Simulation summary

According to DFT (PBEsol), MnAg$_{5}$ [Amm2] (remark: not the ground state) has a formation energy per atom of 0.15 eV per atom.
At the rev-vdW-DF2 level, LaIr$_{2}$Zn$_{2}$ [I4/mmm] shows a formation energy per atom of -0.32 eV per atom.